{"formula": "Mo2SeS3", "sg": "P3m1", "case": "neutral missing S atom (v_S), site 1a at 0 0 0.37, S-rich", "xc": "r2SCAN+rVV10", "unrelaxed formation energy [eV]": 3.35, "change of net moment [μB]": 0.0}
{"formula": "YAlC", "sg": "Cmcm", "case": "neutral missing Al atom (v_Al), Al-rich", "xc": "r2SCAN+rVV10", "unrelaxed formation energy [eV]": 3.98}
{"formula": "ScTi2Al5", "sg": "I4/mmm", "case": "neutral Ti vacancy, Ti-rich", "xc": "DFT (r2SCAN)", "unrelaxed formation energy [eV]": 2.29}
{"formula": "LaAuIn", "sg": "P-62m", "case": "neutral missing La atom (v_La), La-rich", "xc": "DFT (r2SCAN)", "unrelaxed formation energy [eV]": 3.27}
{"formula": "BaRh2Si2", "sg": "P21/c", "case": "neutral missing Si atom (v_Si), site 4e at 0.44 0.65 0.68, Si-rich", "xc": "DFT (r2SCAN)", "unrelaxed formation energy [eV]": 3.41, "change of net moment [μB]": 0.0}
{"formula": "wurtzite beryllium oxide", "sg": "P63mc", "case": "neutral missing O atom (v_O), O-rich", "xc": "DFT (r2SCAN)", "unrelaxed formation energy [eV]": 8.05, "change of net moment [μB]": 0.0}
{"formula": "tetragonal BaTiO3", "sg": "P4mm", "case": "neutral Ti vacancy, Ti-rich", "xc": "DFT (r2SCAN)", "unrelaxed formation energy [eV]": 17.02, "change of net moment [μB]": 2}
{"formula": "SnGeO4", "sg": "I41md", "case": "neutral O vacancy, site 8b at 0 0.19 0.27, O-rich", "xc": "DFT (r2SCAN)", "unrelaxed formation energy [eV]": 4.72, "change of net moment [μB]": 0.0}
{"formula": "CuAu-ordered Ga2AsP", "sg": "P-4m2", "case": "neutral missing As atom (v_As), As-rich", "xc": "DFT (r2SCAN)", "unrelaxed formation energy [eV]": 4.27, "change of net moment [μB]": 1}
{"formula": "Ag3PS4 (silver thiophosphate)", "sg": "Pmn21", "case": "neutral missing Ag atom (v_Ag), site 4b at 0.22 0.3 0.45, Ag-rich", "xc": "DFT (r2SCAN)", "unrelaxed formation energy [eV]": 0.91}
{"formula": "Cu2SO4", "sg": "Fddd", "case": "neutral Cu vacancy, Cu-rich", "xc": "r2SCAN+rVV10", "unrelaxed formation energy [eV]": 0.10, "change of net moment [μB]": 1}
{"formula": "BiIrS", "sg": "P213", "case": "neutral Ir vacancy, Ir-rich", "xc": "DFT (r2SCAN)", "unrelaxed formation energy [eV]": 2.36}